Simulation summary

CaBe2Ge2-type LaIr₂Si₂, -1% uniaxial deformation along [001] / DFT-PBEsol (remark: doubtful) / electronic DOS in a window of about ±0.2 eV centered on the Fermi energy: 0.584 states/eV per atom
ScGeBi₃Se₇ [No. 156], under +5.4% shear between [0001] and [112̄0] / rev-vdW-DF2 (remark: doubtful: the cell may not be fully relaxed) / strain energy per atom: 3.963 meV/atom / τ: 0.821 GPa
Ga2AlN3 [Cmc21], -1.6% biaxial strain in the (001) plane / GLLB-SC / effective mass of electrons: 0.25 mₑ
WZrS₃Se [No. 156], (0001) in-plane biaxial strain of +2.4% / r2SCAN+D3(BJ) / out-of-plane strain normal to (0001): -0.862 %
Ta2O5 [Pmmn], +2.25% biaxial strain in the (010) plane, other dimensions held / DFT-PBE / effective mass of electrons: 0.56 mₑ
Sn₂AsF [No. 31], pressurized to 1 GPa / GW (G₀W₀@PBEsol) / computed band gap: 0.33 eV
Sn₂Zn₂Se₃Te [No. 123] / PET-OMAD-S (machine-learned potential) / minimum optical phonon frequency ω_min at the Γ point (imaginary modes negative): -71.36 cm⁻¹
Ga₃AlP₄ [No. 38], (001) in-plane biaxial strain of -1.5% / GFN1-xTB (tight binding) / strain energy per atom: 3.387 meV/atom / average in-plane stress (tensile positive): -1.671 GPa